Simulation summary

Crystal & Symmetry & Case & Functional & Calculated energy band gap [eV] \\
\hline
LiScHf$_2$O$_6$ & R3 & - & DFT (LDA) & 4.56 \\
ordered SnS$_{1.5}$Se$_{0.5}$ & P$\bar{1}$ & -3.6% biaxial strain in (001), no Poisson relaxation & HSE06+D3(BJ) & 1.22 \\
Cd$_2$Zn$_2$Se$_3$Te & P3m1 & - & WC & 0.00 \\
PbCdSnS$_3$ & P3m1 & - & DFT-HSE06 & 0.93 \\
Li$_2$TiN$_2$ & P$\bar{3}$m1 & - & DFT (LDA) & 0.82 \\
CO2 & Cc & - & DFT (LDA) & 7.18 \\
BaPdO$_3$ & P6$_3$mc & - & MGGAC & 2.41 \\
Ba$_2$Bi$_2$Se$_7$ & Imma & - & DFT-HSE06 & 0.00 \\
PbCdZnSe$_3$ & P3m1 & - & B3LYP & 2.13 \\
TiGe & Cmmm & - & GW (G0W0 from PBEsol) & 0.00 \\
Y$_6$ScInN$_8$ & P2/m & - & DFT-HSE06 & 1.47 \\
Ir$_3$PtAl$_4$ & P2/m & - & DFT (LDA) & 0.00 \\